Simulation summary

r2SCAN meta-GGA predicts that ScNiGa2 in Cmcm has a superconducting temperature at other mu star (0.10) of 0.00 K and a superconducting temperature at other mu star (0.16) of 0.00 K. PBEsol with spin–orbit coupling gives BiIn3Te2 in #139 a superconducting temperature at other mu star (0.10) of 1.8 K and a superconducting temperature at other mu star (0.16) of 0.78 K. DFT (PBEsol) predicts that Rh7Zn5B3 in Pmma has a superconducting temperature at other mu star (0.10) of 0.00 K and a superconducting temperature at other mu star (0.16) of 0.00 K. r2SCAN meta-GGA predicts that La2PtAuAl6 in #99 has a superconducting temperature at other mu star (0.10) of 0.88 K and a superconducting temperature at other mu star (0.16) of 0.15 K. r2SCAN meta-GGA predicts that V4AuGaC2 in #187 has a superconducting temperature at other mu star (0.10) of 0.00 K and a superconducting temperature at other mu star (0.16) of 0.00 K. r2SCAN meta-GGA gives tetragonal Mo5Si3 in I4/mcm a superconducting temperature at other mu star (0.10) of 2.4 K and a superconducting temperature at other mu star (0.16) of 0.62 K. PBEsol with spin–orbit coupling predicts that HfAu in #129 has a superconducting temperature at other mu star (0.10) of 0.00 K and a superconducting temperature at other mu star (0.16) of 0.00 K. PBEsol with spin–orbit coupling gives Zr4Sb2AsP in #164 a superconducting temperature at other mu star (0.10) of 0.00 K and a superconducting temperature at other mu star (0.16) of 0.00 K.